{"compound": "Hg₄Zn₄Se₇S", "space_group": "P1", "method": "DFT (LDA)", "ΔE_mix vs. Pna21 HgZnS₂ and Pna21 HgZnSe₂ [meV per atom]": 1.350}